When the reaction Si-CH3 + CH3OH → Si-OCH3 + CH4 of one molecule with one Si-CH3 bond in hydrogenated amorphous SiCN with 39 atomic percent hydrogen (simulated as Si36N22C28H54) (at one 1.87 Å bond picked for a low transition state, with the attacked Si bonded to 2 N and 2 C, and the leaving C to 3 H and 1 Si at angles of 109°, 110° and 114° to the bond, in the product) is calculated with r2SCAN+rVV10 (remark: the glass is a bond-switching model), the Si–O distance (attacked atom to the molecule's O) is 1.66 Å.
We ran r2SCAN+rVV10 on the reaction Si-H + H2O → Si-OH + H2 of one molecule with one Si-H bond in hydrogenated amorphous silicon carbide (a-SiC:H, 42 at.% H, Si40C44H60 cell) (at one 1.49 Å bond picked for a low transition state, with the attacked Si bonded to H at 1.49, C at 1.85, C at 1.93 and C at 1.97 Å, and the leaving H to 1 Si, in the product) (remark: the glass is a bond-switching model) and found that its Si–O distance (attacked atom to the molecule's O) is 1.67 Å.